Computed values

| formula | symmetry | method | result |
|---|---|---|---|
| Mg₂HfTiRh₄ | P4/mmm | r2SCAN | Fermi-level DOS projected onto Hf 5d orbitals (per eV per Hf atom) 0.21; Fermi-level DOS projected onto Ti 3d orbitals (per eV per Ti atom) 0.38; Fermi-level DOS projected onto Rh 4d orbitals (per eV per Rh atom) 0.11 |
| YFePd₆ | P4/mmm | r2SCAN | Fermi-level DOS projected onto Y 4d orbitals (per eV per Y atom) 0.36; Fermi-level DOS projected onto Fe 3d orbitals (per eV per Fe atom) 0.42; Fermi-level DOS projected onto Pd 4d orbitals (per eV per Pd atom) 0.46 |
| MgAu₅Zn₆ | Immm | r2SCAN | Fermi-level DOS projected onto Au 5d orbitals (per eV per Au atom) 0.048; Fermi-level DOS projected onto Zn 3d orbitals (per eV per Zn atom) 0.004 |
| SrAgGa₂Ge | Imm2 | r2SCAN | Fermi-level DOS projected onto Sr 4d orbitals (per eV per Sr atom) 0.24; Fermi-level DOS projected onto Ag 4d orbitals (per eV per Ag atom) 0.056; Fermi-level DOS projected onto Ga 4s orbitals (per eV per Ga atom) 0.050; Fermi-level DOS projected onto Ga 4p orbitals (per eV per Ga atom) 0.20; Fermi-level DOS projected onto Ge 4s orbitals (per eV per Ge atom) 0.025; Fermi-level DOS projected onto Ge 4p orbitals (per eV per Ge atom) 0.24 |
| CuAg2Zn4 | P1 | r2SCAN | Fermi-level DOS projected onto Cu 3d orbitals (per eV per Cu atom) 0.062; Fermi-level DOS projected onto Ag 4d orbitals (per eV per Ag atom) 0.036; Fermi-level DOS projected onto Zn 3d orbitals (per eV per Zn atom) 0.005 |
| Cu₇Ag | C2/m | r2SCAN | Fermi-level DOS projected onto Cu 3d orbitals (per eV per Cu atom) 0.099; Fermi-level DOS projected onto Ag 4d orbitals (per eV per Ag atom) 0.049 |
| Hf₄AlSnN₂ | P6̄m2 | r2SCAN | Fermi-level DOS projected onto Hf 5d orbitals (per eV per Hf atom) 0.50; Fermi-level DOS projected onto Al 3p orbitals (per eV per Al atom) 0.14; Fermi-level DOS projected onto Sn 5s orbitals (per eV per Sn atom) 0.017; Fermi-level DOS projected onto Sn 5p orbitals (per eV per Sn atom) 0.16; Fermi-level DOS projected onto N 2p orbitals (per eV per N atom) 0.069 |
| MnIr₃ | Cmmm | r2SCAN | Fermi-level DOS projected onto Mn 3d orbitals (per eV per Mn atom) 0.59; Fermi-level DOS projected onto Ir 5d orbitals (per eV per Ir atom) 0.91 |
| SrMg₂Au₂Zn₂ | R3̄m | r2SCAN | Fermi-level DOS projected onto Sr 4d orbitals (per eV per Sr atom) 0.70; Fermi-level DOS projected onto Au 5d orbitals (per eV per Au atom) 0.048; Fermi-level DOS projected onto Zn 3d orbitals (per eV per Zn atom) 0.006 |
| LaCu2Si2 | I4/mmm | r2SCAN | Fermi-level DOS projected onto La 5d orbitals (per eV per La atom) 0.38; Fermi-level DOS projected onto La 4f orbitals (per eV per La atom) 0.078; Fermi-level DOS projected onto Cu 3d orbitals (per eV per Cu atom) 0.097; Fermi-level DOS projected onto Si 3p orbitals (per eV per Si atom) 0.28 |
| Y2MgIr4Ge3 | P-4m2 | r2SCAN | Fermi-level DOS projected onto Y 4d orbitals (per eV per Y atom) 0.64; Fermi-level DOS projected onto Ir 5d orbitals (per eV per Ir atom) 0.43; Fermi-level DOS projected onto Ge 4s orbitals (per eV per Ge atom) 0.047; Fermi-level DOS projected onto Ge 4p orbitals (per eV per Ge atom) 0.39 |
| Ca₄AlSn₃ | I4/mcm | r2SCAN | Fermi-level DOS projected onto Ca 3d orbitals (per eV per Ca atom) 0.081; Fermi-level DOS projected onto Al 3p orbitals (per eV per Al atom) 0.084; Fermi-level DOS projected onto Sn 5s orbitals (per eV per Sn atom) 0.013; Fermi-level DOS projected onto Sn 5p orbitals (per eV per Sn atom) 0.072 |